First-principles data

Cr2Ru (Fd-3m); DFT-LDA; atomic volume 11.6 A^3/atom